rev-vdW-DF2 gives AlH(CH3)2 adsorbed on Al-terminated Al3Ta(110) precovered with 17.2 Al per nm² (1.4 nm² cell) a minimum Al(ads)-Al(surf) bond distance of 2.70 Å, a smallest bond length between H of the adsorbate and Al of the surface of 1.75 Å, a largest Al-C bond length inside the adsorbate of 1.98 Å and an intra-adsorbate Al–H bond length of 1.75 Å. rev-vdW-DF2 predicts that Al(CH3)2Cl adsorbed on Al-terminated γ-TiAl(110) precovered with 17.5 Al per nm² (surface cell area 1.37 nm²) (remark: an adsorbed state may be short-lived) has a minimum Al(ads)-Al(surf) bond distance of 2.66 Å, a smallest bond length between Cl of the adsorbate and Al of the surface of 2.31 Å, an intra-adsorbate Al–C bond length of 1.97 Å and an intra-adsorbate Al–Cl bond length of 2.40 Å.